Compound & Symmetry & System & Functional & Remark & Result \\
\hline
MnC18N5H16O4 & P-1, No. 2 & +3% uniaxial strain along [001] & r²SCAN+rVV10 & without LO-TO splitting & ω_max(Γ) 3192 cm^-1 \\
Fe4Ni3Mn & Pmmm, No. 47 & - & PET-OMat-S (machine-learned potential) & - & formation energy 0.0 eV atom⁻¹ \\
WGa & I4_1/amd, No. 141 & - & PBEsol & - & formation energy 0.4 eV atom⁻¹ \\
TaPt2S4Te2 & C2/m, No. 12 & - & PBEsol & - & volume 22 Å^3/atom \\
K2CdSi & Cmcm, No. 63 & - & r2SCAN & - & volume 33 Å^3/atom \\
YLuTa2O8 & I-4, No. 82 & - & HSE06 & - & volume 12 Å^3/atom \\
Pt2Cu3 & I4/mmm, No. 139 & - & SevenNet-0 (machine-learned potential) & without LO-TO splitting & ω_max(Γ) 248 cm^-1 \\
CaYSeS & P4mm, No. 99 & - & SevenNet-0 (machine-learned potential) & - & formation energy -1.9 eV atom⁻¹ \\